Simulation summary

Q: What does optB88-vdW//r2SCAN+rVV10 give for the reaction Ru(tmm)(CO)3 → Ru(tmm)(CO)2* + CO (Ru(tmm)(CO)3 = tricarbonyl(trimethylenemethane)ruthenium) at a full inhibitor layer of acetic acid (bound by AcOH + OH* → C2H3O2* + H2O; 4.1 per nm²), less one molecule per cell, on amorphous MoO3 with 4.1 OH/nm² (model of the native oxide on Mo) (slab cell with a surface area of 1.46 nm²) (remark: not checked against measurements; a structure isn't fully relaxed; from a constrained structure, not a true saddle; one patch of a glass that a learned potential made; the reference layer relaxed to a lower form)?
A: The ΔETS, inhibited minus uninhibited surface, each at its best site is 0.50 eV.

Q: What does rev-vdW-DF2//r2SCAN+rVV10 give for the reaction O-H* + MoF6 → O-MoF5* + HF at a full inhibitor layer of butylphosphonic acid (bound by BuPO3H2 + OH* → PC4H10O3* + H2O; 5.4 per nm²) on OH-terminated amorphous Al2O3 (7.2 OH nm⁻²) (slab cell with a surface area of 1.11 nm²) (remark: not checked against measurements; from a constrained structure, not a true saddle; one patch of a glass that a learned potential made; the reference layer relaxed to a lower form; the slab has a lower form)?
A: The ΔETS, inhibited minus uninhibited surface, each at its best site is 5.49 eV.